compound	space group	system	theory	remark	work function [eV]
Ca2Pd3Sb	P63/mmc	(10-10) surface, 14.5 Å film	DFT (PBEsol)	-	3.07
FePd<sub>6</sub>Zn<sub>5</sub>(100)	C2/m, #12	6.5 Å thick layer	DFT (r2SCAN)	-	4.68
PdAu2Al6	Immm	(001) surface, 19.0 Å film	r²SCAN+rVV10	-	4.71
ZnAl	P4/nmm	(100) surface, 12.7 Å film	optB88-vdW	-	4.25
Ti<sub>6</sub>Bi<sub>2</sub>N(0001)	P-3m1, #164	19.2 Å thick layer	r²SCAN+rVV10+SOC	-	4.02
CdSn<sub>2</sub>S<sub>3</sub>	Imm2, #44	2D sheet, 2 ML	DFT (LDA)	doubtful	4.22
V2WSi2	P4/mbm	(100) surface, 12.9 Å film	DFT (r2SCAN)	-	4.73
MnPdGa<sub>2</sub>(110)	P4/mmm, #123	7.9 Å thick layer	HSE12s	doubtful	4.65